First-principles data

Q: What does DFT-r2SCAN give for sillenite-type bismuth silicon oxide?
A: The electron density of states mass is 2.3 m_e, the effective density of conduction states at 300 K is 8.5e+19 per cm³, the distance to the next conduction band is 0.00 eV, the hole mass is 1.7 m_e, the hole density of states mass is 3.0 m_e and the effective density of valence states at 300 K is 1.3e+20 per cm³.

Task: estimate the DFT-r2SCAN result for NaCa2TcH6 (space group Fm-3m, #225).
Answer: electron density of states mass 2.1 m_e, effective density of conduction states at 300 K 7.6e+19 per cm³, distance to the next conduction band 0.63 eV, hole mass 4.6 m_e, hole density of states mass 19 m_e and effective density of valence states at 300 K 2.1e+21 per cm³

Q: What does DFT-r2SCAN give for AgCrTiS4 (space group P2/m, #10)?
A: The electron density of states mass is 1.2 m_e, the effective density of conduction states at 300 K is 3.4e+19 per cm³, the distance to the next conduction band of its spin is 0.04 eV, the hole mass is 0.35 m_e, the hole density of states mass is 0.42 m_e and the effective density of valence states at 300 K is 6.8e+18 per cm³.

Task: estimate the r2SCAN+U+rVV10 result for KMnCl4 (space group C2/c, #15).
Answer: electron density of states mass 6.7 m_e, effective density of conduction states at 300 K 4.3e+20 per cm³, distance to the next conduction band of its spin 0.00 eV, hole mass 11 m_e, hole density of states mass 10 m_e and effective density of valence states at 300 K 8.5e+20 per cm³

Task: estimate the r2SCAN+rVV10 result for RbSeH (space group P21/m, #11).
Answer: electron density of states mass 0.36 m_e, effective density of conduction states at 300 K 5.4e+18 per cm³, distance to the next conduction band 0.44 eV, hole mass 1.7 m_e, hole density of states mass 2.1 m_e and effective density of valence states at 300 K 7.7e+19 per cm³

Task: estimate the r2SCAN+U result for Fe3Te3O9(TeO3) (space group P21/c).
Answer: electron density of states mass 19 m_e, effective density of conduction states at 300 K 2.1e+21 per cm³, distance to the next conduction band of its spin 0.00 eV, hole mass 6.0 m_e, hole density of states mass 9.2 m_e and effective density of valence states at 300 K 7e+20 per cm³

Q: What does r2SCAN+rVV10 give for ErAgP2Se6 (space group P-31c, #163)?
A: The electron density of states mass is 4.0 m_e, the effective density of conduction states at 300 K is 2e+20 per cm³, the distance to the next conduction band is 0.00 eV, the hole mass is 1.7 m_e, the hole density of states mass is 5.0 m_e and the effective density of valence states at 300 K is 2.8e+20 per cm³.

Q: What does r2SCAN+U give for FrMn(HSO4)(SO4)·2H2O (space group P1, #1)?
A: The electron density of states mass is 0.30 m_e, the effective density of conduction states at 300 K is 4.2e+18 per cm³, the distance to the next conduction band of its spin is 1.84 eV, the distance to the conduction bottom of the other spin is 0.17 eV, the hole mass is 7.4 m_e and the hole density of states mass is 6.2 m_e.

Q: What does r2SCAN+rVV10 give for C23H40N2O5 (space group P1)?
A: The electron density of states mass is 9.4 m_e, the effective density of conduction states at 300 K is 7.2e+20 per cm³, the distance to the next conduction band is 0.15 eV, the hole mass is 26 m_e, the hole density of states mass is 11 m_e and the effective density of valence states at 300 K is 8.8e+20 per cm³.

Q: What does r2SCAN+U give for CsMo(SO4)2 (space group P-3, #147)?
A: The electron density of states mass is 9.4 m_e, the effective density of conduction states at 300 K is 7.2e+20 per cm³, the distance to the next conduction band of its spin is 0.01 eV, the distance to the conduction bottom of the other spin is 0.14 eV, the hole mass is 17 m_e and the hole density of states mass is 15 m_e.

Q: What does r2SCAN+U give for LiScVCl6 (space group P-31c)?
A: The electron density of states mass is 11 m_e, the effective density of conduction states at 300 K is 9e+20 per cm³, the distance to the next conduction band of its spin is 0.00 eV, the distance to the conduction bottom of the other spin is 0.07 eV, the hole mass is 16 m_e and the hole density of states mass is 17 m_e.

Task: estimate the r2SCAN+U result for Li3Co3(PO4)4 (space group P1, #1).
Answer: electron density of states mass 9.0 m_e, effective density of conduction states at 300 K 6.8e+20 per cm³, distance to the next conduction band of its spin 0.27 eV, distance to the conduction bottom of the other spin 0.38 eV, hole mass 14 m_e and hole density of states mass 7.0 m_e

Q: What does r2SCAN+rVV10 give for γ′-gallium selenide?
A: The electron density of states mass is 0.15 m_e, the effective density of conduction states at 300 K is 1.5e+18 per cm³, the distance to the next conduction band is 1.23 eV, the hole mass is 0.36 m_e, the hole density of states mass is 0.68 m_e and the effective density of valence states at 300 K is 1.4e+19 per cm³.
In experiments on GaSe (phase not stated), the hole mass is 0.5 m_e (density-of-states, approximate value, p-type, Hall constant).

Q: What does r2SCAN+rVV10 give for zinc aluminum selenide (space group Pm, #6)?
A: The electron density of states mass is 0.19 m_e, the effective density of conduction states at 300 K is 2.2e+18 per cm³, the distance to the next conduction band is 0.41 eV, the hole mass is 0.92 m_e, the hole density of states mass is 2.0 m_e and the effective density of valence states at 300 K is 7.1e+19 per cm³.

Q: What does DFT-r2SCAN give for RbLiNp2S4 (space group Cmcm)?
A: The electron density of states mass is 1.4 m_e, the effective density of conduction states at 300 K is 4.3e+19 per cm³, the distance to the next conduction band of its spin is 0.40 eV, the hole mass is 3.4 m_e, the hole density of states mass is 4.5 m_e and the effective density of valence states at 300 K is 2.4e+20 per cm³.

Q: What does r2SCAN+U give for BiFeO4 (space group Cmmm, #65)?
A: The electron density of states mass is 0.31 m_e, the effective density of conduction states at 300 K is 4.4e+18 per cm³, the distance to the next conduction band of its spin is 1.99 eV, the hole mass is 1.6 m_e, the hole density of states mass is 2.6 m_e and the effective density of valence states at 300 K is 1e+20 per cm³.

Task: estimate the DFT-r2SCAN result for CaGeIrO6 (space group P-31c, #163).
Answer: electron density of states mass 2.4 m_e, effective density of conduction states at 300 K 9.2e+19 per cm³, distance to the next conduction band of its spin 0.00 eV, hole mass 2.9 m_e, hole density of states mass 4.1 m_e and effective density of valence states at 300 K 2.1e+20 per cm³

Q: What does r2SCAN+rVV10 give for C19H11NO3 (space group P-1)?
A: The electron density of states mass is 5.3 m_e, the effective density of conduction states at 300 K is 3.1e+20 per cm³, the distance to the next conduction band is 0.01 eV, the hole mass is 11 m_e, the hole density of states mass is 9.4 m_e and the effective density of valence states at 300 K is 7.2e+20 per cm³.

Task: estimate the DFT-r2SCAN result for LiCa3Si2N5 (space group C2/c).
Answer: electron density of states mass 1.7 m_e, effective density of conduction states at 300 K 5.5e+19 per cm³, distance to the next conduction band 0.03 eV, hole mass 1.7 m_e, hole density of states mass 1.9 m_e and effective density of valence states at 300 K 6.6e+19 per cm³

Q: What does DFT-r2SCAN give for SrCuCrS3 (space group P21/m, #11)?
A: The electron density of states mass is 6.4 m_e, the effective density of conduction states at 300 K is 4e+20 per cm³, the distance to the next conduction band of its spin is 0.00 eV, the hole mass is 1.2 m_e, the hole density of states mass is 3.2 m_e and the effective density of valence states at 300 K is 1.4e+20 per cm³.

Task: estimate the r2SCAN+rVV10 result for ordered MoTe0.5S1.5 (space group P3m1, #156).
Answer: electron density of states mass 1.9 m_e, effective density of conduction states at 300 K 6.7e+19 per cm³, distance to the next conduction band 0.85 eV, hole mass 1.2 m_e, hole density of states mass 1.4 m_e and effective density of valence states at 300 K 4.1e+19 per cm³

Task: estimate the DFT-r2SCAN result for Cs2CeW3O12 (space group R-3m, #166).
Answer: electron density of states mass 14 m_e, effective density of conduction states at 300 K 1.4e+21 per cm³, distance to the next conduction band 0.00 eV, hole mass 2.4 m_e, hole density of states mass 2.7 m_e and effective density of valence states at 300 K 1.1e+20 per cm³

Task: estimate the r2SCAN+U result for Cu2NbV3(PO4)6 (space group P1, #1).
Answer: electron density of states mass 13 m_e, effective density of conduction states at 300 K 1.2e+21 per cm³, distance to the next conduction band of its spin 0.19 eV, distance to the conduction bottom of the other spin 1.78 eV, hole mass 43 m_e and hole density of states mass 12 m_e

Q: What does DFT-r2SCAN give for CaTa2O6 (space group Fm-3m)?
A: The electron density of states mass is 1.5 m_e, the effective density of conduction states at 300 K is 4.6e+19 per cm³, the distance to the next conduction band is 0.00 eV, the hole mass is 2.2 m_e, the hole density of states mass is 8.4 m_e and the effective density of valence states at 300 K is 6.1e+20 per cm³.